Cu6AsPS8 (space group Pm); r2SCAN meta-GGA (remark: doubtful: it includes the strain energy of another functional's geometry); mixing enthalpy with respect to Pmn21 Cu3PS4 and Pmn21 Cu3AsS4: 1.741 meV atom⁻¹